DFT results

At the DFT-r2SCAN level, Ca2 Ge5 Pt3 (Ibam, #72) shows a nearest neighbours (Pt–Ge) of 2.43 Å and a nearest neighbours (Ca–Ge) of 3.03 Å. According to DFT-r2SCAN, Fe4 Sn6 Sr1 (Fmm2, #42) has a mean Bader charge (Sr) of 1.33 e, a mean Bader charge (Fe) of -0.02 e and a mean Bader charge (Sn) of -0.21 e. According to DFT-r2SCAN, In2 Ni9 Sm1 (P4/mbm, #127) has a mean Bader basin volume (Sm) of 17.1 Å³, a mean Bader basin volume (Ni) of 12.5 Å³ and a mean Bader basin volume (In) of 16.2 Å³. According to DFT-r2SCAN, Nb1 Ru1 V2 (P4/mmm, #123) has a mean Bader basin volume (Nb) of 15.8 Å³, a mean Bader basin volume (V) of 10.9 Å³ and a mean Bader basin volume (Ru) of 19.8 Å³. At the r2SCAN+rVV10 level, Ag1 Br4 I1 (C2/c, #15) shows a hole mass (at 6° from the normal to the ab plane) of 4.7 m_e, a hole mass (at 6° from a) of 5.3 m_e and a hole mass (along b) of 7.6 m_e. At the DFT-HSE06 level, Cl6 O1 Yb4 (P6₃mc, #186) shows a calculated band gap of 3.0 eV. According to r2SCAN+rVV10, K2 S2 (P-62m, #189) has an elastic constant (C11) of 38.0 GPa, an elastic constant (C12) of 19.3 GPa, an elastic constant (C13) of 14.5 GPa, an elastic constant (C33) of 30.3 GPa and an elastic constant (C44) of 13.6 GPa. According to DFT-HSE06, C16H24Cl4CuN2 (C2) has a calculated least direct gap of 3.36 eV.